{"compound": "BaHgTe2", "space_group": "Pca21, No. 29", "method": "r²SCAN+rVV10", "bulk modulus [GPa]": 19}